Calculated properties

Task: estimate the TASK result for tetragonal calcium metastannate (P4/mbm).
Answer: calculated band gap 3.65 eV
Measurements on CaSnO3 (perovskite, Pnma) find an optical gap of 4.44 eV.

Task: estimate the DD-RSH-CAM result for C5N4 (R3c) (+2.25% shear strain between [1-100] and [11-20]).
Answer: calculated band gap 10.25 eV

Q: What does DFT (PBEsol) give for tetragonal MnZnZr2 (P4/mmm) (at 2.5 GPa)?
A: The calculated band gap is 0.00 eV.

Q: What does r2SCAN meta-GGA give for monoclinic Ca5Mg (C2/m)?
A: The calculated band gap is 0.00 eV.